strained cells' levels (r2SCAN, without spin-orbit coupling) gives K4ZnGa12P10 (space group I-43m, No. 217) (temperature: 900, bands: hse06, carriers: electrons, doping: 19) an electron deformation potential of 1.7 eV.

DFT-r2SCAN predicts that SnBrF (space group P21) has a density of 4.31 g/cm³ and an E_coh of 3.44 eV atom⁻¹.

r2SCAN+rVV10 gives Na12Bi4O11 (space group Cm) a bulk modulus B of 43 GPa.

DFT-r2SCAN gives Zn2In3Sn (space group P-4m2) an average volume per atom of 24 A^3/atom.

Boltzmann equation in r2SCAN predicts that GdZnPO (space group R-3m, No. 166) (remark: without scattering by spins) has a minimum over directions of the lattice thermal conductivity κ_l at 300 K from r2SCAN Boltzmann transport of 5.02 W/(m K) and an average lattice thermal conductivity at 300 K from the Boltzmann transport equation with r2SCAN of 8.25 W/(m K).

r2SCAN+rVV10 predicts that cubic barium chloride (space group Fm-3m, No. 225) has a shear modulus of 13 GPa and a Young's modulus E of 36 GPa.

r2SCAN+U predicts that the LiNiAsO4(101) surface (space group Pnma, No. 62) has an IP of 5.9 eV.

HSE06, on the structure from r2SCAN, of the electrons alone, at long wavelengths predicts that Zn2TiGeN4 (space group I-4) has a HSE06 birefringence of 0.048 and a refractive index n (HSE06) of 2.443.

Slack's formula on r2SCAN's elastic constants predicts that Zn3BeSe4 (space group P-43m, No. 215) has a lattice thermal conductivity at 300 K from the Slack model of 5.1 W/(m K).

r2SCANh predicts that CsLu4Ga3Hf2O15 (space group P3, No. 143) has a net spin moment of 0.0 μB per atom.

r2SCANh gives barium metatantalate (space group C2/m, No. 12) a heat of formation of -3.2 eV atom⁻¹.

DFT (LDA) gives Ba2PbTaO6 (space group R-3, No. 148) a density of 8.45 g/cm³, a signed distance to the hull of all other phases (positive above) of 44 meV per atom and a density of states at the Fermi level of 0.24 per eV per atom.

DFT-r2SCAN predicts that the ScTa2C3(001) surface (space group Immm, No. 71) has a surface energy γ of 1.6 J/m2.

DFT-r2SCAN predicts that BaSrCeO4 (space group Pmc21) has a shear modulus of 43 GPa and a Young's modulus E of 112 GPa.

DFT-r2SCAN predicts that CsAlSeS (space group P2_1/c, No. 14) has an average volume per atom of 33 A^3/atom.

DFT-r2SCAN gives ordered Ge0.5Si0.5O2 (space group Cmmm, No. 65) (temperature: 300, grain: 20) a maximum directional lattice thermal conductivity at 300 K from the Boltzmann transport equation with r2SCAN of 68.04 W/(m K), a κ_L (avg., isotopically pure, 300 K, r2SCAN-BTE) of 54.79 W/(m K), a relative weight of four-phonon processes in the scattering of heat-conducting phonons at 300 K (r2SCAN Boltzmann transport) of 2.2 %, a phonon mean free path at which the normalized cumulative κ_L reaches 0.5 (BTE with r2SCAN, T = 300 K) of 64.2 nm, an a-axis lattice thermal conductivity at 300 K (r2SCAN, phonon BTE) of 40.62 W/(m K) and a lattice thermal conductivity along the b axis at 300 K (BTE, r2SCAN) of 48.35 W/(m K).